Within rev-vdW-DF2//r²SCAN+rVV10, the reaction O-H* + Si(nPr)Cl3 → O-Si(nPr)Cl2* + HCl (Si(nPr)Cl3 = trichloro(propyl)silane) on amorphous SiO2 with 4.1 OH/nm² (slab cell with a surface area of 1.45 nm²) (remark: r2SCAN+rVV10 missed its lab check on barriers; one patch of a glass that a learned potential made; the slab has a lower form) is found to have an activation barrier (from the adsorbed state) of 1.29 eV and a transition-state energy (relative to the separated reactants) of 0.51 eV. Within rev-vdW-DF2//r²SCAN+rVV10, the etch step (*Si)Ge(OH)3 + HF(g) → *SiH + GeF(OH)3(g) (HF breaking the last Ge-Si back bond) on (111)-oriented silicon in which every top surface atom carries one H atom (1.15 nm² slab model) (remark: r2SCAN+rVV10 missed its lab check on barriers) is found to have an activation barrier (from the adsorbed state) of 1.94 eV, a transition-state energy (relative to the separated reactants) of 1.36 eV and a reverse barrier (from the adsorbed products) of 1.52 eV.